Calculated properties

tetragonal WFe2Ir (I-4m2) | DFT-r2SCAN | mean Bader basin volume (W) 14.1 Å³ | mean Bader basin volume (Fe) 10.6 Å³ | mean Bader basin volume (Ir) 18.1 Å³